Calculations on a surface O atom (bonded to Si, and to Si of the adsorbate; level with the adsorbate-free surface's top heavy atom) beside the adsorbed product of the step O-SiMe2(NMe2)* + H → O-SiMe2(NMeCH2)* + H2 (earlier: SiMe2(NMe2)2 binds at O-H and loses NMe2 as HNMe2) on low-cristobalite SiO2 (101) facet terminated by single silanols at 4.9/nm² (surface coverage 0.61 nm⁻²) with r2SCAN ΔSCF on r2SCAN+rVV10 geometries (remark: its lab check passed, but had no case like this; the product may have lower forms) yield a binding energy Eb of the oxygen 1s level with respect to the vacuum level of the surface without adsorbates (calibrated to one measured line) of 537.66 eV, an O 1s binding energy shift relative to the substrate peak of -0.31 eV, an O 1s BE shift from the substrate line (initial-state part only) of -0.25 eV and a core-hole screening contribution to the O 1s BE shift relative to the substrate signal of -0.06 eV.